First-principles data

Formula, Symmetry, Theory, Zero-point correction to E_g calculated with r2SCAN phonons [meV], "Band-gap shift ΔE_g at room temperature from the static-lattice value, using r2SCAN phonons [meV]", Temperature coefficient of the bandgap dE_g/dT around 300 K using r2SCAN phonons [meV/K]
wurtzite BeO, P63mc, "r²SCAN's harmonic phonons, and in part a learned potential's expansion of a structure that it relaxed and DFT didn't", -934, -1001, -0.581